First-principles data

We ran MS-B86bl on In5GaAlSb7 (R3m) (remark: doubtful: it includes the strain energy of another functional's geometry) and found that its formation energy from the elements is 0.02 eV per atom.